DFT results

[r2SCAN] Sn3Ge [Pmma]: G = 29 GPa, Young's modulus (Y) = 71 GPa
[r²SCAN+U] Mg2FeReO6 [R3]: G = 73 GPa, Young's modulus (Y) = 194 GPa
[r2SCAN] Ti5Cu8Ga3 [Pm-3m]: G = 45 GPa, Young's modulus (Y) = 121 GPa
[r2SCAN] B2 TiTc: G = 72.8 GPa, Young's modulus (Y) = 196 GPa
[r2SCAN] Mo2CrB2 [P4/mbm]: G = 199 GPa, Young's modulus (Y) = 484 GPa
[r2SCAN] FeAlSi [P4/nmm]: G = 77 GPa, Young's modulus (Y) = 196 GPa
[r²SCAN+rVV10] lithium bismuthate [Pccn]: G = 58 GPa, Young's modulus (Y) = 147 GPa
[r2SCAN] Nb2Mn3Ga [P63/mmc]: G = 100 GPa, Young's modulus (Y) = 233 GPa
[r2SCAN] Fe3Ga5O12 [P2_1]: G = 74 GPa, Young's modulus (Y) = 198 GPa
[r2SCAN] NiPd2Cu [P4/mmm]: G = 59 GPa, Young's modulus (Y) = 159 GPa
[r2SCAN] WCoB [Pnma]: G = 215 GPa, Young's modulus (Y) = 537 GPa
[r²SCAN+rVV10] Hg4InSbSe4 [R3m]: G = 13 GPa, Young's modulus (Y) = 37 GPa
[r2SCAN] Ca2TaWO6 [P2_1/c]: G = 82 GPa, Young's modulus (Y) = 213 GPa
[r2SCAN] MnGaAl2As4 [I-42m]: G = 21 GPa, Young's modulus (Y) = 58 GPa
[PBEsol] Nb4Mn6NiBe [P-3m1]: G = 114 GPa, Young's modulus (Y) = 297 GPa
[r²SCAN+U+rVV10] iron sesquioxide [C2/m]: G = 65 GPa, Young's modulus (Y) = 174 GPa; vs observed: Fe2O3 (hematite, R-3c): Young's modulus = 275 GPa; Fe2O3 (trigonal, R-3c): shear modulus = 93 GPa (polycrystal, 293 K, isotropic average from single-crystal data)
[r2SCAN] Pr5GdO8 [P3m1]: G = 37 GPa, Young's modulus (Y) = 99 GPa
[r2SCAN] Nb6Mn6ZnGaSi4 [Pmm2]: G = 94 GPa, Young's modulus (Y) = 235 GPa
[r²SCAN+rVV10] Ca2SnS4 [Pmn21]: G = 21 GPa, Young's modulus (Y) = 54 GPa
[r²SCAN+D4] ZnGaBiSe [P3m1]: G = 26 GPa, Young's modulus (Y) = 66 GPa
[r2SCAN] BeGa2O4 [Fd-3m]: G = 128 GPa, Young's modulus (Y) = 319 GPa
[r²SCAN+rVV10] Cs2PbSn [C2/c]: G = 5 GPa, Young's modulus (Y) = 12 GPa
[r²SCAN+U] FeAlO3 [C2/m]: G = 71 GPa, Young's modulus (Y) = 188 GPa
[r²SCAN+U] CrOF [Pmn2_1]: G = 78 GPa, Young's modulus (Y) = 204 GPa
[r2SCAN] Nd2TiVO6 [C2/m]: G = 69 GPa, Young's modulus (Y) = 184 GPa
[r2SCAN] Zn3Fe2SiS8 [P2_1]: G = 25 GPa, Young's modulus (Y) = 64 GPa
[r2SCAN] Hf9Zr5Ge2O32 [P-42m]: G = 76 GPa, Young's modulus (Y) = 203 GPa
[r2SCAN] CoAlO3 [R3c]: G = 166 GPa, Young's modulus (Y) = 411 GPa
[r2SCAN] NbWMn4 [P63mc]: G = 110 GPa, Young's modulus (Y) = 253 GPa
[r2SCAN] Co2PdPtGe2 [P2_1/m]: G = 54 GPa, Young's modulus (Y) = 147 GPa
[r²SCAN+rVV10] C5H4 [I-42m]: G = 24 GPa, Young's modulus (Y) = 60 GPa
[r2SCAN] LiCuMn3Se4 [P-43m]: G = 21 GPa, Young's modulus (Y) = 56 GPa